Computed values

crystal & space group & theory & formation energy per atom [eV per atom] \\
\hline
Cs$_2$K$_3$O & Immm & PBEsol & -0.48 \\
Ga2Al4S9 & Cmc21 & r²SCAN & -1.08 \\
antifluorite Rh$_2$P & - & r²SCAN & -0.84 \\
Ba3Y4O9 & R3 & r²SCAN & -3.47 \\
ZnPd$_3$Se$_4$ & P-43n & r²SCAN & -0.48 \\
LaAsS$_3$ & P2$_1$/m & r2SCANh & -1.36 \\
BrI2Li2Rb & No. 44 & r2SCAN+rVV10 & -1.58 \\
Hf$_3$RuOs$_2$ & P-3m1 & r²SCAN & -0.83 \\